With r2SCAN, we obtain for a Hf_{Fe} center in cubic perovskite SrFeO3 (1/7 substitution) a lattice parameter a of 3.876 Å, a ⟨d_NN⟩ (dopant site, 6-fold coordination) of 2.036 Å and a change in average atomic volume of 3.884 %.